1. ZrRhSn (space group P-62m): r²SCAN computed electronic band gap 0.00 eV
2. Hf4Co2Al5 (space group P2/m): r²SCAN hafnium 5d density of states at the Fermi energy per eV per hafnium atom 0.48, cobalt 3d density of states at the Fermi energy per eV per cobalt atom 0.33, aluminum 3p density of states at the Fermi energy per eV per aluminum atom 0.22
3. BaSn2Sb2 (space group R-3m): r²SCAN+rVV10 solar absorptance of an opaque sample 57 %, luminous transmittance T_lum for a 10 nm thin film 25 %, width of the hyperbolic region 0.00 eV, average imaginary part of the interband relative permittivity (800–2500 nm) 3.8
4. TlIn(CO3)2 (space group C2/c): r²SCAN C44 4.2 GPa, C55 8.0 GPa, C66 61.8 GPa, C15 8.5 GPa, C25 -5.6 GPa, C35 6.2 GPa
5. Sr6Bi2SbP (space group P21/c): r²SCAN+rVV10 E(VB) − E(VB−1) 0.00 eV
6. PuPt4Ag (space group F-43m): r²SCAN formation energy per atom -0.68 eV/atom
7. RhGeSe (space group P21): r²SCAN Rh–Ge nearest-neighbor distance 2.40 angstrom, Rh–Se nearest-neighbor distance 2.44 angstrom
8. B11 ZrAg: r²SCAN electron occupation of the 4d subshell per zirconium atom 3.1, DOS-weighted average of E − EF over occupied Zr 4d states -1.61 eV, electron occupation of the 4d subshell per silver atom 9.7, DOS-weighted average of E − EF over occupied Ag 4d states -5.39 eV